Simulation summary

[RPBE on r²SCAN geometries] TiC (space group Fm-3m), Ag migration by the vacancy mechanism, on Ti's site, paired with a vacancy of Ti (remark: not checked against measurements; a lower path may be missing; activation energies built on it missed their lab check): activation energy for migration in three dimensions = 5.51 eV, energy of the highest solute–vacancy exchange transition state above the lowest-energy solute–vacancy pair = 5.51 eV